MnFe2Ni3 [P2/m], +3% biaxial strain in the (001) plane; r2SCAN; N(E) within ~0.2 eV of EF: 0.579 states/eV per atom; spin polarization near the Fermi level: -51.33 %; maximum local spin moment: 3.682 μB
ZnSiN2 [P-6m2]; PBE+D3(BJ); N(E) within ~0.2 eV of EF: 0.385 states/eV per atom; mean Fermi velocity ⟨vF⟩: 3.498 10⁵ m/s
HfZrSi2 [P21/m], +1% biaxial strain in the (001) plane; WC; N(E) within ~0.2 eV of EF: 0.236 states/eV per atom; strain energy per atom: 3.048 meV/atom; mean in-plane stress (negative in compression): 2.810 GPa
Pt2GeSi [Pmc21]; PBE; N(E) within ~0.2 eV of EF: 0.247 states/eV per atom
NbZr2O6 [Immm], -0.8% biaxial strain in the (001) plane; LAK; N(E) within ~0.2 eV of EF: 0.682 states/eV per atom; strain energy per atom: 1.973 meV/atom; mean in-plane stress (negative in compression): -3.242 GPa
Cd4Sb2Se [P-6m2]; r2SCAN; N(E) within ~0.2 eV of EF: 0.131 states/eV per atom
TaAg3 [Pm-3m], -1.5% uniaxial strain along [111]; LDA; N(E) within ~0.2 eV of EF: 1.887 states/eV per atom
CuAuSn6Bi2 [C2]; r²SCAN+rVV10; N(E) within ~0.2 eV of EF: 0.439 states/eV per atom
HfRh3 [Pm-3m], at 10 GPa; LDA; N(E) within ~0.2 eV of EF: 0.811 states/eV per atom; mean Fermi velocity ⟨vF⟩: 4.623 10⁵ m/s
RuCoCuAl3 [Amm2], +2.4% uniaxial strain along [100], other dimensions held; PBE; N(E) within ~0.2 eV of EF: 0.454 states/eV per atom; spin polarization near the Fermi level: -11.28 %; maximum local spin moment: 0.526 μB; strain energy per atom: 4.892 meV/atom; uniaxial stress σ (positive in tension): 5.345 GPa
antiperovskite Cr3GaN [Pm-3m], +2% biaxial strain in the (001) plane; PBEsol; N(E) within ~0.2 eV of EF: 1.037 states/eV per atom; strain energy per atom: 14.09 meV/atom; mean in-plane stress (negative in compression): 10.29 GPa
PtPdNi2 [Cm], no spin; LDA; N(E) within ~0.2 eV of EF: 2.393 states/eV per atom; mean Fermi velocity ⟨vF⟩: 1.893 10⁵ m/s
WMoCo6 [P-6m2]; r2SCAN; N(E) within ~0.2 eV of EF: 0.609 states/eV per atom; spin polarization near the Fermi level: 17.28 %; maximum local spin moment: 0.807 μB
Ni3Sn4 [C2/m], -1% uniaxial strain along [001]; LDA; N(E) within ~0.2 eV of EF: 0.415 states/eV per atom
Ti [Im-3m]; PBEsol; N(E) within ~0.2 eV of EF: 2.164 states/eV per atom; mean Fermi velocity ⟨vF⟩: 3.103 10⁵ m/s
InGaAl2Se6 [P-3m1]; vdW-DF-cx; N(E) within ~0.2 eV of EF: 0.367 states/eV per atom